compound & space group & method & cell volume per atom [Å^3/atom] \\
\hline
CrP2O6 & C2/m & r²SCAN+U & 13.4 \\
rhombohedral AlC₂HgO₆ & R3̄ & r²SCAN & 11.4 \\